DFT results

## MgAgHg$_{2}$Te$_{4}$ (magnesium silver mercury telluride) in Ama2
PET-MAD-S 1.6 (machine-learned potential) results
volume per atom: 33.9 Å³/atom

## NdMgPO in R-3m, -0.8% biaxial strain in the (11-20) plane
DFT-PBEsol results
volume per atom: 18.1 Å³/atom

## Ag$_{12}$CuAu intermetallic in Cmmm
EAM (force field) results
volume per atom: 16.7 Å³/atom

## HfZr$_{2}$Se$_{3}$Te$_{3}$ in P3m1
r2SCAN+rVV10 results
volume per atom: 28.1 Å³/atom